{"compound": "AgAuI₂", "space_group": "C2", "method": "r2SCAN", "ΔEf [eV/atom]": -0.17}
{"compound": "Hg₂SbF₇", "space_group": "C2/m", "method": "r2SCAN+D4", "ΔEf [eV/atom]": -2.06}